r²SCAN run on GaInAlCo4Ge in Pmm2, no. 25 finished: average nearest-neighbor distance around Ga (CN = 14) = 2.657 Å